rock-salt CaO, at 12 GPa by AFQMC → bulk modulus 153 GPa [experiment: CaO (Fm-3m) at ambient pressure: bulk modulus 117 GPa]
InGa2Al2P5 (I-4m2) by PET-MAD-S 1.6 (machine-learned potential) → bulk modulus 77 GPa
LaPd2Al (P63/mmc) by GGA-PBEsol → bulk modulus 94 GPa
SrLaZn3In (P3m1) by MACE-MPA-0 (machine-learned potential) → bulk modulus 36 GPa
SrNi2Si2N (I4/mmm) by HSE06 → bulk modulus 134 GPa
CaEuPdPtGe6 (Amm2) by r²SCAN → bulk modulus 89 GPa
Ti6Mn3TlSn2 (Cmmm) by PET-OMat-S (machine-learned potential) → bulk modulus 100 GPa
Ga5PAs3Sb (Imm2) by PET-OMAD-S (machine-learned potential) → bulk modulus 63 GPa
LaIn2BiS4 (P2/m) by PET-OMat-S (machine-learned potential) → bulk modulus 40 GPa
Ir4Cd4AlB (C2/m) by PET-OMAD-S (machine-learned potential) → bulk modulus 155 GPa
ZrGe2O6 (P-31m) by PET-MAD-S 1.6 (machine-learned potential) → bulk modulus 223 GPa
Ag2CdGeS2Se2 (Fmm2) by PET-OMAD-S (machine-learned potential) → bulk modulus 58 GPa
KCd4Sb3 (P4/mmm) by MACE-MPA-0 (machine-learned potential) → bulk modulus 21 GPa
Zr6GaZn (P-6m2) by PET-OMat-S (machine-learned potential) → bulk modulus 95 GPa
CdAlInO4 (Imma) by HSE06 → bulk modulus 164 GPa
SrPtGa2 (R-3m) by PET-OMat-S (machine-learned potential) → bulk modulus 62 GPa
Sc2SbS (R-3m) by PET-OMat-S (machine-learned potential) → bulk modulus 75 GPa
LuAlTa2O8 (Cmmm) by GGA-PBEsol → bulk modulus 202 GPa
LiSr2AgAs2 (P-6m2) by GGA-PBEsol → bulk modulus 50 GPa
Cu2ZrS3 (C2/m) by PET-OMAD-S (machine-learned potential) → bulk modulus 55 GPa
Pb6HfO8 (Fm-3m) by SevenNet-0 (machine-learned potential) → bulk modulus 80 GPa
V2IrC (R3m) by GGA-PBEsol → bulk modulus 296 GPa
MnZnSi (P4/nmm) by GGA-PBEsol (remark: not the ground state) → bulk modulus 140 GPa
Pb2ZnI6 (P-31m) by rVV10 → bulk modulus 17 GPa
Be2Si2P3As (C2) by PET-OMat-S (machine-learned potential) → bulk modulus 88 GPa
GeB2ZrS3O3 (P1) by GGA-PBEsol → bulk modulus 43 GPa
MgHgTh2N4 (Pmm2) by GGA-PBEsol → bulk modulus 102 GPa
Ta3TiCN3 (Pm) by GGA-PBEsol → bulk modulus 320 GPa
Hg2ZnCd3Se6 (P1) by PET-OMat-S (machine-learned potential) → bulk modulus 45 GPa
Ta5V (Cmmm) by HISS → bulk modulus 208 GPa
Y2Ag3AuIn2 (P-4m2) by GGA-PBEsol → bulk modulus 94 GPa
SnSi6C (P-42m) by MACE-MPA-0 (machine-learned potential) → bulk modulus 74 GPa